Simulation summary

Ni2CuGa (No. 123), shear strain of +6.75% between the [110] and [001] directions by r2SCAN → near-Fermi-level density of states (DOS, window half-width ≈ 0.2 eV) 0.325 states/eV per atom, strain energy Es 20.47 meV atom⁻¹, shear component of the stress tensor 8.501 GPa
SrCu4P2 (No. 166) by r²SCAN+SOC → near-Fermi-level density of states (DOS, window half-width ≈ 0.2 eV) 0.202 states/eV per atom
YCo2Ge2 (No. 139), +1.5% biaxial strain parallel to (001) by LDA → near-Fermi-level density of states (DOS, window half-width ≈ 0.2 eV) 0.795 states/eV per atom, strain energy Es 4.256 meV atom⁻¹, mean in-plane stress (negative in compression) 2.941 GPa
TiRhCuGa (No. 216), -1.2% biaxial strain parallel to (111) by HSE06 → near-Fermi-level density of states (DOS, window half-width ≈ 0.2 eV) 0.603 states/eV per atom, avg. Fermi velocity vF 3.826 10⁵ m/s, strain energy Es 3.478 meV atom⁻¹, mean in-plane stress (negative in compression) -3.670 GPa
YAlH6 (No. 166) by PBEsol → near-Fermi-level density of states (DOS, window half-width ≈ 0.2 eV) 0.070 states/eV per atom
infinite-layer CaFeO2 (No. 123) by r²SCAN+SOC → near-Fermi-level density of states (DOS, window half-width ≈ 0.2 eV) 0.300 states/eV per atom, largest local magnetic moment (spin contribution) 3.330 μ_B, maximum magnitude of the site-projected orbital moment 0.023 μ_B
V2CO (No. 160) by revTPSS → near-Fermi-level density of states (DOS, window half-width ≈ 0.2 eV) 0.709 states/eV per atom, avg. Fermi velocity vF 3.013 10⁵ m/s
NiAgGaAl (F-43m), on the lattice of NiCuGaAl by r2SCAN → near-Fermi-level density of states (DOS, window half-width ≈ 0.2 eV) 0.206 states/eV per atom, avg. Fermi velocity vF 11.66 10⁵ m/s, largest local magnetic moment (spin contribution) 0.000 μ_B, direction-averaged Drude plasma frequency 7.771 eV, direction-averaged resistivity scaling figure of merit (ρ0λ) 9.528 10⁻¹⁶ Ω m²